Simulation summary

## Ru(0001) (clean surface), reaction Hf(NMe2)4 → Hf(NMe2)3* + NMe2* (Hf(NMe2)4 = tetrakis(dimethylamido)hafnium) at a full inhibitor layer of methanesulfonic acid (bound by MeSO3H → CH3SO3* + ½ H2; 5.7 per nm²), 1.57 nm² cell
optB88-vdW//r2SCAN+rVV10 results
remark: not checked against measurements; a structure isn't fully relaxed; an inhibitor lifts off the surface, over an unknown barrier; from a constrained structure, not a true saddle; includes a rearrangement of the surface; the inhibitors move aside, over an unknown barrier
transition-state energy referenced to the reactants at infinite separation: 3.02 eV
Ea from the adsorbed state: 3.88 eV
change in transition-state energy on inhibition, inhibited minus uninhibited, most favourable site on each surface: 5.58 eV

## gas-phase dissociative electron attachment e⁻ + AlMe(O2CH) → Al(O2CH) + CH3⁻
B2GP-PLYP-D3(BJ)//ωB97X-D3(BJ) results
remark: not checked against measurements
thermochemical threshold at 0 K: 1.88 eV